Within r²SCAN+rVV10, PbLa2S4 (I-42d) is found to have a ΔHf of -2.01 eV/atom. Within r²SCAN, Na2AgP (Cmcm) is found to have a ΔHf of -0.43 eV/atom. Within r²SCAN, BaGa(BO3)F2 (P63/m) is found to have a ΔHf of -3.05 eV/atom. La2Cd2Zn15 (R-3m) was studied in r²SCAN, where its ΔHf equals -0.28 eV/atom. Within HSEsol, Zn14AuGaTi16O48 (R3) is found to have a ΔHf of -2.54 eV/atom. Within r²SCAN, MnSi35C36 (P3m1) is found to have a ΔHf of -0.25 eV/atom. Within r²SCAN, Cu2InBS4 (I-42m) is found to have a ΔHf of -0.53 eV/atom. Cs2Pd2Hg (R-3m) was studied in r²SCAN, where its ΔHf equals -0.21 eV/atom.